| Crystal | Symmetry | System | Theory | Density of states N(E) averaged over approximately EF ± 0.4 eV [states/eV per atom] |
|---|---|---|---|---|
| tetragonal VSi2 | I4/mmm | neutral missing silicon atom (Va(Si)), 27-atom host supercell | DFT (LDA) | 0.573 |
| tetragonal ZrIn2Al | I4/mmm | silicon substituting for aluminum (Si(Al)), on 1 of 9 sublattice sites | DFT-HSE06 | 0.235 |